formula, case, theory, minimum O–Ru bond length [Å], largest bonded O–Ru distance [Å], surface–adsorbate O–Nb bond length [Å]
Ru(0001) slab with an ordered (2×2) overlayer of O adatoms in threefold hcp positions (¼ monolayer), "surface O atom (bonded to 3 Ru, and to Nb of the adsorbate; 0.1 Å above the adsorbate-free surface's top heavy atom) beside intact adsorbed NbCl5, coverage 0.99 per nm²", r2SCAN+rVV10, 2.03, 2.07, 2.04